First-principles data

Within r2SCAN meta-GGA, the NiFe(100) surface in P4/nmm (film thickness 3.7 Å) is found to have a magnetic moment per atom of 1.9 μ_B/atom.

Within TM, a sheet of ThOHCl in R-3m (1 layer) is found to have an electron affinity of 3.9 eV.

TaNbWMo in P4mm was studied in vdW-DF-C09 (remark: doubtful: it includes the strain energy of another functional's geometry), where its formation energy per atom equals -0.1 eV/atom.

Within r2SCAN meta-GGA, a neutral Fe-site vacancy in UFe2B6 in Immm (27-atom supercell, referenced to the pure elements) (remark: doubtful: it includes the strain energy of another functional's geometry) is found to have an E_form of 2.2 eV.

LiTl2GaF6 in P-3m1 was studied in HSEsol, where its theoretical bandgap energy equals 6.1 eV.

Within r2SCAN meta-GGA, Pb substituting for Ag in L12 Pt3Ag in Pm-3m (25% Pb) is found to have an electronic density of states near the Fermi level (within about 0.4 eV) of 0.843 states/eV per atom.

Within GGA-PBEsol, V2FeS4 in C2/m is found to have a cell volume per atom of 14 A^3/atom.

TiCo4Ni4 in I4/mmm was studied in SevenNet-0 (machine-learned potential), where its Debye temperature Θ_D from the average sound velocity equals 407.6 K.